DFT results

Q: What does PET-OMAD-S (machine-learned potential) give for triclinic ZnCu2In2S5 (P1) (remark: without LO-TO splitting)?
A: The highest phonon wavenumber at q = 0 (without LO–TO splitting) is 356 1/cm.

Q: What does PET-OMat-S (machine-learned potential) give for monoclinic Nb2TaC2 (C2/c) (remark: without LO-TO splitting)?
A: The highest phonon wavenumber at q = 0 (without LO–TO splitting) is 684 1/cm.

Q: What does SevenNet-l3i5 (machine-learned potential) give for ZnBeSeTe (P3m1) (remark: without LO-TO splitting)?
A: The highest phonon wavenumber at q = 0 (without LO–TO splitting) is 500 1/cm.

Q: What does Stillinger-Weber (force field) give for Cd3Hg3Se5Te (P3m1) (remark: without LO-TO splitting)?
A: The highest phonon wavenumber at q = 0 (without LO–TO splitting) is 251 1/cm.